orthorhombic PuPaNaS4 in Imma, #74 / r²SCAN+rVV10 / mean Bader charge on sodium atoms 0.87 e / mean Bader charge on protactinium atoms 2.25 e / mean Bader charge on plutonium atoms 1.84 e / mean Bader charge on sulfur atoms -1.24 e
monoclinic K2C6O4Br2·2H2O in P2_1/c, #14 / r²SCAN+rVV10 / computed smallest direct band-gap energy E_g,dir 1.55 eV